DFT results

crystal, case, functional, remark, O 1s BE shift (initial state only) vs. mean O BE of the defect-free film [eV], initial-state ΔBE(O 1s) vs. the same atom without the defect [eV]
"indium gallium oxide (amorphous, 2 In per 1 Ga)", "O atom (bonded to 4 In; 3.72 Å from the defect) at interstitial H (charge -1; as a hydroxyl; nearest metals Ga at 2.4 Å, In at 2.6 Å, Ga at 2.8 Å, In at 3.0 Å and In at 3.1 Å)", r2SCAN, "not checked against measurements; a learned potential made the glass; metals trap two of the electrons, and in HSE06 such forms are almost never as stable as charge +1; without the cell's charged background, about 0.2 eV higher per unit of positive charge; with the core hole its sign may differ", 0.18, -0.18
amorphous In-Ga-Zn-O (In:Ga:Zn = 5:1:6), "O atom (bonded to 3 In and 1 Zn; 2.90 Å from the defect) at an O vacancy holding one H (charge -1; as H on metal; the missing O was bonded to 3 In and 1 Ga; nearest metals In at 2.2 Å, In at 2.6 Å, Ga at 2.7 Å, In at 2.8 Å and In at 3.3 Å)", r2SCAN, "not checked against measurements; a learned potential made the glass; it may ionize in a larger cell; metals trap two of the electrons, and in HSE06 such forms are almost never as stable as charge +1; without the cell's charged background, about 0.2 eV higher per unit of positive charge; with the core hole its sign may differ", -0.28, -0.32
amorphous Ga-Zn oxide (Ga:Zn = 2:1), "O atom (bonded to 2 Ga and 1 Zn; 3.40 Å from the defect) at interstitial H (charge +1; as a hydroxyl; nearest metals Ga at 2.4 Å, Ga at 2.5 Å, Zn at 2.5 Å, Ga at 2.6 Å and Ga at 3.4 Å)", r2SCAN, "not checked against measurements; a learned potential made the glass; includes a lasting rearrangement of the glass; without the cell's charged background, about 0.2 eV higher per unit of positive charge; with the core hole its sign may differ", -0.03, -0.37
amorphous In-Ga-Zn-O (In:Ga:Zn = 3:2:1), "O atom (bonded to 2 In, 1 Ga and 1 Zn; 2.72 Å from the defect) at interstitial H (charge -1; as H on metal; nearest metals In at 1.8 Å, In at 1.9 Å, Ga at 2.9 Å, Ga at 3.0 Å and Ga at 3.1 Å)", r2SCAN, "not checked against measurements; a learned potential made the glass; usually not the lowest form at this charge; includes a lasting rearrangement of the glass; without the cell's charged background, about 0.2 eV higher per unit of positive charge; with the core hole its sign may differ", -0.01, 0.03
amorphous In-Zn oxide (In:Zn = 1:1), "O atom (bonded to 1 In and 3 Zn; 3.61 Å from the defect) at interstitial H (charge -1; as a hydroxyl; nearest metals Zn at 2.5 Å, Zn at 2.6 Å, Zn at 2.7 Å, In at 2.9 Å and Zn at 3.2 Å)", r2SCAN, "not checked against measurements; a learned potential made the glass; it may ionize in a larger cell; metals trap two of the electrons, and in HSE06 such forms are almost never as stable as charge +1; without the cell's charged background, about 0.2 eV higher per unit of positive charge; with the core hole its sign may differ", 0.14, 0.01
"indium zinc oxide (amorphous, 1 In per 5 Zn)", "O atom (bonded to 2 In and 2 Zn; 3.17 Å from the defect) at an O vacancy holding one H (charge +1; as H on metal; the missing O was bonded to 2 In and 2 Zn; nearest metals Zn at 2.0 Å, In at 2.2 Å, Zn at 2.3 Å, In at 2.4 Å and In at 2.8 Å)", r2SCAN, "not checked against measurements; a learned potential made the glass; without the cell's charged background, about 0.2 eV higher per unit of positive charge; with the core hole its sign may differ", 0.04, 0.23
amorphous In-Ga-Zn-O (In:Ga:Zn = 2:1:3), "O atom (neighbours Zn at 1.98 Å (which has 4 O), Zn at 2.00 Å (5 O), Zn at 2.08 Å (4 O), In at 2.18 Å (5 O); 2.71 Å from the defect) at an O vacancy (charge +2; the missing O was bonded to 2 In and 1 Zn; nearest metals Zn at 2.3 Å, In at 2.3 Å, In at 2.8 Å, In at 3.1 Å and In at 3.2 Å)", r2SCAN, "not checked against measurements; a learned potential made the glass; without the cell's charged background, about 0.2 eV higher per unit of positive charge; with the core hole its sign may differ", 0.05, 0.31
amorphous In-Zn oxide (In:Zn = 1:2), "O atom (bonded to 4 Zn; 3.07 Å from the defect) at interstitial H (charge -1; as a hydroxyl; nearest metals Zn at 2.4 Å, Zn at 2.4 Å, In at 2.6 Å, In at 2.7 Å and Zn at 2.7 Å)", r2SCAN, "not checked against measurements; a learned potential made the glass; it may ionize in a larger cell; metals trap two of the electrons, and in HSE06 such forms are almost never as stable as charge +1; includes a lasting rearrangement of the glass; without the cell's charged background, about 0.2 eV higher per unit of positive charge; with the core hole its sign may differ", 0.55, 0.07
"indium gallium oxide (amorphous, 3 In per 1 Ga)", "O atom (bonded to 4 In; 2.60 Å from the defect) at an O vacancy (charge 0; the missing O was bonded to 4 In; nearest metals In at 1.8 Å, In at 2.0 Å, In at 2.4 Å, In at 2.6 Å and In at 3.3 Å)", r2SCAN, not checked against measurements; a learned potential made the glass; it may ionize in a larger cell; with the core hole its sign may differ, 0.53, 0.27
amorphous In-Ga oxide (In:Ga = 1:2), "O atom (bonded to 1 In and 2 Ga; 3.15 Å from the defect) at interstitial H (charge +1; as a hydroxyl; nearest metals Ga at 2.4 Å, Ga at 2.5 Å, In at 2.5 Å, Ga at 2.6 Å and In at 2.8 Å)", r2SCAN, "not checked against measurements; a learned potential made the glass; without the cell's charged background, about 0.2 eV higher per unit of positive charge; with the core hole its sign may differ", 0.65, 0.43
"indium gallium oxide (amorphous, 1 In per 5 Ga)", "O atom (bonded to 3 Ga; 3.36 Å from the defect) at an O vacancy holding one H (charge -1; as H on metal; the missing O was bonded to 1 In and 2 Ga; nearest metals In at 1.9 Å, Ga at 2.0 Å, Ga at 2.8 Å, Ga at 3.5 Å and Ga at 3.6 Å)", r2SCAN, "not checked against measurements; a learned potential made the glass; it may ionize in a larger cell; metals trap two of the electrons, and in HSE06 such forms are almost never as stable as charge +1; without the cell's charged background, about 0.2 eV higher per unit of positive charge; with the core hole its sign may differ", 0.01, 0.09
amorphous In-Ga-Zn-O (In:Ga:Zn = 10:1:1), "O atom (bonded to 2 In and 1 Ga; 3.31 Å from the defect) at an O vacancy holding one H (charge -1; as H on metal; the missing O was bonded to 4 In; nearest metals In at 2.0 Å, In at 2.0 Å, In at 2.5 Å, In at 2.5 Å and Zn at 3.4 Å)", r2SCAN, "not checked against measurements; a learned potential made the glass; it may ionize in a larger cell; metals trap two of the electrons, and in HSE06 such forms are almost never as stable as charge +1; without the cell's charged background, about 0.2 eV higher per unit of positive charge; with the core hole its sign may differ", 0.23, 0.12
amorphous In-Ga-Zn-O (In:Ga:Zn = 1:4:1), "O atom (bonded to 3 Ga; 3.56 Å from the defect) at interstitial H (charge +1; as a hydroxyl; nearest metals Ga at 2.3 Å, Zn at 2.3 Å, Ga at 2.4 Å, Ga at 2.5 Å and In at 2.8 Å)", r2SCAN, "not checked against measurements; a learned potential made the glass; without the cell's charged background, about 0.2 eV higher per unit of positive charge; with the core hole its sign may differ", 0.77, 0.23
a-InGaZnO4 model prepared by cooling at 3 K/ps, "O atom (bonded to 2 Ga and 1 Zn; 2.28 Å from the defect) at an O vacancy with one H 2.4 Å away (charge -1; as H on metal; the missing O was bonded to 2 Ga and 1 Zn; the metals nearest to the vacant site are Zn at 1.4 Å, Ga at 1.4 Å, Ga at 2.0 Å, Zn at 3.4 Å and Zn at 3.7 Å)", r2SCAN, "not checked against measurements; a learned potential made the glass; it may ionize in a larger cell; metals trap two of the electrons, and in HSE06 such forms are almost never as stable as charge +1; without the cell's charged background, about 0.2 eV higher per unit of positive charge; with the core hole its sign may differ", -0.10, 0.48
"indium zinc oxide (amorphous, 1 In per 3 Zn)", "O atom (bonded to 2 In and 2 Zn; 3.34 Å from the defect) at an O vacancy (charge +2; the missing O was bonded to 1 In and 3 Zn; nearest metals Zn at 2.1 Å, Zn at 2.1 Å, In at 2.5 Å, Zn at 2.8 Å and In at 3.3 Å)", r2SCAN, "not checked against measurements; a learned potential made the glass; without the cell's charged background, about 0.2 eV higher per unit of positive charge; with the core hole its sign may differ", 0.29, 0.12
amorphous In-Ga-Zn oxide (In:Ga:Zn = 1:3:2), "O atom (bonded to 1 Ga and 3 Zn; 3.48 Å from the defect) at an O vacancy holding one H (charge +1; as H on metal; the missing O was bonded to 2 Ga and 1 Zn; nearest metals Ga at 1.8 Å, Zn at 2.0 Å, Ga at 2.8 Å, Zn at 3.3 Å and Ga at 3.5 Å)", r2SCAN, "not checked against measurements; a learned potential made the glass; includes a lasting rearrangement of the glass; without the cell's charged background, about 0.2 eV higher per unit of positive charge; with the core hole its sign may differ", -0.18, 0.18
"indium gallium oxide (amorphous, 1 In per 1 Ga)", "O atom (bonded to 2 In and 2 Ga; 3.87 Å from the defect) at an O vacancy holding one H (charge -1; as H on metal; the missing O was bonded to 3 In and 1 Ga; nearest metals Ga at 1.5 Å, In at 2.4 Å, In at 2.4 Å, In at 2.5 Å and Ga at 3.6 Å)", r2SCAN, "not checked against measurements; a learned potential made the glass; it may ionize in a larger cell; metals trap two of the electrons, and in HSE06 such forms are almost never as stable as charge +1; without the cell's charged background, about 0.2 eV higher per unit of positive charge; with the core hole its sign may differ", 0.25, -0.31
"indium zinc oxide (amorphous, 2 In per 1 Zn)", "O atom (of a hydroxyl; neighbours In at 2.27 Å (which has 6 O), In at 2.31 Å (4 O), In at 2.32 Å (6 O); H at 0.983 Å; 0.98 Å from the defect) at interstitial H (charge -1; as a hydroxyl; nearest metals Zn at 2.4 Å, In at 2.6 Å, In at 2.7 Å, Zn at 2.8 Å and In at 2.9 Å)", r2SCAN, "not checked against measurements; a learned potential made the glass; it may ionize in a larger cell; metals trap two of the electrons, and in HSE06 such forms are almost never as stable as charge +1; includes a lasting rearrangement of the glass; without the cell's charged background, about 0.2 eV higher per unit of positive charge; with the core hole its sign may differ", 0.63, 1.46
amorphous In-Ga-Zn-O (In:Ga:Zn = 2:3:1), "O atom (bonded to 2 In and 2 Ga; to 1 In and 2 Ga without the defect; 3.95 Å from the defect) at an O vacancy (charge 0; the missing O was bonded to 2 In, 1 Ga and 1 Zn; nearest metals Zn at 1.4 Å, In at 1.8 Å, In at 2.3 Å, Ga at 2.7 Å and Ga at 3.8 Å)", r2SCAN, not checked against measurements; a learned potential made the glass; with the core hole its sign may differ, 0.03, 0.25
"gallium zinc oxide (amorphous, 5 Ga per 1 Zn)", "O atom (bonded to 2 Ga and 1 Zn; 3.61 Å from the defect) at interstitial H (charge -1; as a hydroxyl; nearest metals Ga at 2.4 Å, Ga at 2.5 Å, Ga at 2.9 Å, Ga at 3.0 Å and Ga at 3.2 Å)", r2SCAN, "not checked against measurements; a learned potential made the glass; metals trap two of the electrons; includes a lasting rearrangement of the glass; without the cell's charged background, about 0.2 eV higher per unit of positive charge; with the core hole its sign may differ", -0.26, -0.02
amorphous In-Zn oxide (In:Zn = 5:1), "O atom (bonded to 4 In; 2.66 Å from the defect) at an O vacancy (charge +2; the missing O was bonded to 4 In; nearest metals In at 2.4 Å, In at 2.4 Å, In at 2.5 Å, In at 2.6 Å and Zn at 3.7 Å)", r2SCAN, "not checked against measurements; a learned potential made the glass; without the cell's charged background, about 0.2 eV higher per unit of positive charge; with the core hole its sign may differ", 0.84, 0.45
amorphous In-Ga-Zn oxide (In:Ga:Zn = 4:2:3), "O atom (bonded to 1 In, 1 Ga and 1 Zn; 3.11 Å from the defect) at an O vacancy holding one H (charge -1; as H on metal; the missing O was bonded to 1 In, 1 Ga and 1 Zn; nearest metals Ga at 1.8 Å, Zn at 2.5 Å, In at 2.6 Å, Zn at 3.0 Å and In at 3.5 Å)", r2SCAN, "not checked against measurements; a learned potential made the glass; it may ionize in a larger cell; metals trap two of the electrons, and in HSE06 such forms are almost never as stable as charge +1; without the cell's charged background, about 0.2 eV higher per unit of positive charge; with the core hole its sign may differ", -0.34, 0.12
amorphous In-Ga-Zn-O (In:Ga:Zn = 3:1:2), "O atom (bonded to 1 In, 1 Ga and 1 Zn; 2.89 Å from the defect) at an O vacancy holding one H (charge +1; as H on metal; the missing O was bonded to 3 In and 1 Ga; nearest metals Ga at 1.9 Å, In at 2.2 Å, In at 2.3 Å, In at 2.7 Å and Zn at 3.0 Å)", r2SCAN, "not checked against measurements; a learned potential made the glass; without the cell's charged background, about 0.2 eV higher per unit of positive charge; with the core hole its sign may differ", 0.02, 0.12
amorphous Ga2O3, "O atom (bonded to 3 Ga; 2.94 Å from the defect) at an O vacancy (charge 0; the missing O was bonded to 3 Ga; nearest metals Ga at 1.6 Å, Ga at 1.7 Å, Ga at 1.8 Å, Ga at 3.2 Å and Ga at 3.4 Å)", r2SCAN, not checked against measurements; a learned potential made the glass; with the core hole its sign may differ, -0.29, 0.04